Calculated properties

With transition-state theory on r²SCAN+rVV10 (no better than guessing on published processes), we obtain for the initial uptake of tetrakis(dimethylamido)hafnium after the inhibitor trimethoxy(propyl)silane (100 Pa; a layer with a one-molecule gap in each cell wherever it stays) on W(110) (bare) against a-Si3N4 terminated by NH2 at 4.3 per nm² and NH at 4.3 per nm² (p_precursor = 10 Pa) (remark: this method missed its lab check on sticking probabilities; first steps on ideal surfaces, not a film's selectivity; one patch of a glass that a learned potential made; the slab has a lower form; this approach missed its lab check on selectivity) a log10 of the ratio of the uptake rate on W(110) to that on Si3N4 at 150 °C of 0.8.